Simulation summary

Task: estimate the DD-r²SCAN + one-dimensional multiphonon theory with HSE06 coupling result for a Ta interstitial in baddeleyite-type HfO2 (total magnetic moment 1 μB for q = 0 and 0 μB for q = -1) (remark: such values missed their lab check badly, and real capture can be far faster).
Answer: direct multiphonon electron capture cross-section at 300 K, charge state 0 1.7e-15 cm²